crystal; symmetry; functional; result; lab value
W2Fe3Si; P63/mmc; r2SCAN; "crystal density 12.38 g/cm³; energy relative to competing phases -11 meV per atom; cohesive energy of the solid 5.93 eV per atom; DOS at E_F 0.52 per eV per atom"; -
Fe3Pt; #225; r2SCAN; "crystal density 11.59 g/cm³; energy relative to competing phases 26 meV per atom; cohesive energy of the solid 5.10 eV per atom; DOS at E_F 0.58 per eV per atom"; -
Ta2Be17; R-3m; r2SCAN; "crystal density 5.14 g/cm³; energy relative to competing phases -26 meV per atom; cohesive energy of the solid 4.43 eV per atom; DOS at E_F 0.19 per eV per atom"; density 5.05 g/cm³ (X-ray density)
cubic Laves phase lanthanum dialuminide; #227; r2SCAN; "crystal density 4.77 g/cm³; energy relative to competing phases -63 meV per atom; DOS at E_F 0.62 per eV per atom"; density 4.74 g/cm³ (X-ray density)
aluminium nitride; #216; r2SCAN+rVV10; "crystal density 3.27 g/cm³; energy relative to competing phases 25 meV per atom; cohesive energy of the solid 5.92 eV per atom"; "AlN (P63mc): cohesive energy 5.76 eV per atom (heats of formation); AlN (hexagonal, P63mc): density 3.26 g/cm³ (theoretical)"
SrCaF4; I41/amd; r2SCAN; "crystal density 3.82 g/cm³; energy relative to competing phases 14 meV per atom; cohesive energy of the solid 5.46 eV per atom"; -
Chevrel-phase NaMo6Se8; -; r2SCAN; "crystal density 6.36 g/cm³; energy relative to competing phases 20 meV per atom; cohesive energy of the solid 4.38 eV per atom; DOS at E_F 0.59 per eV per atom"; -
Fe5(PO4)4; #2; r2SCAN+U; "crystal density 3.81 g/cm³; energy relative to competing phases 44 meV per atom"; -